First-principles data

bare W(110) surface, reaction Ta(NMe2)5 → Ta(NMe2)4* + NMe2* (Ta(NMe2)5 = pentakis(dimethylamido)tantalum) at a full inhibitor layer of butanethiol (bound by BuSH → C4H9* + S* + ½ H2; 2.7 per nm²), 1.48 nm² periodic slab, gas held at 10 Pa; transition-state theory on optB88-vdW//r2SCAN+rVV10 (remark: not checked against measurements; a product has no bond to the surface, and might desorb; an unconfirmed saddle; the inhibitors move aside, over an unknown barrier; with estimated vibrations); log10 of the reverse rate constant in s⁻¹ (250 °C): 4.1
amorphous Si3N4 with 4.3×10¹⁴ cm⁻² NH2 and 4.3×10¹⁴ cm⁻² NH, reaction MoF6 → MoF5* + F* at a full inhibitor layer of acetic acid (bound by AcOH + NH2* → C2H3O2* + NH3; 4.3 per nm²), 1.16 nm² periodic slab, gas held at 10 Pa; transition-state theory on HSE06-D3(BJ)//r2SCAN+rVV10 (remark: not checked against measurements; from a constrained structure, not a true saddle; its edge-sharing tetrahedra may be unusually reactive; one patch of a glass that a learned potential made; the slab has a lower form; with estimated vibrations); log10 of the reverse rate constant in s⁻¹ (400 °C): 5.7
bare Mo(110) surface, reaction Ru(tmm)(CO)3 → C7H5O3Ru* + H* (by C-H scission; Ru(tmm)(CO)3 = tricarbonyl(trimethylenemethane)ruthenium) at a full inhibitor layer of bis(dimethylamino)dimethylsilane (bound by SiMe2(NMe2)2 → SiC6H17N2* + ½ H2; 2.0 per nm²), 1.54 nm² periodic slab, gas held at 10 Pa; transition-state theory on r2SCAN+rVV10 (remark: not checked against measurements; an unconfirmed saddle; the inhibitors move aside, over an unknown barrier; with estimated vibrations); log10 of the reverse rate constant in s⁻¹ (250 °C): 9.5; log10 of the reaction probability per collision (250 °C): -0.1
a-SiO2 with a surface OH coverage of 4.1 per nm², reaction O-H* + HfCp(NMe2)3 → O-Hf(C5H5)(NMe2)2* + HNMe2 (HfCp(NMe2)3 = (cyclopentadienyl)tris(dimethylamido)hafnium) at a full inhibitor layer of methanesulfonic acid (bound by MeSO3H + OH* → CH3SO3* + H2O; 3.4 per nm²), less one molecule per cell,, 1.45 nm² periodic slab, gas held at 10 Pa; transition-state theory on optB88-vdW//r2SCAN+rVV10 (remark: not checked against measurements; a spectator ligand has slipped on or left its metal; an unconfirmed saddle; one patch of a glass that a learned potential made; the slab has a lower form; with estimated vibrations); log10 of the reverse rate constant in s⁻¹ (250 °C): 10.6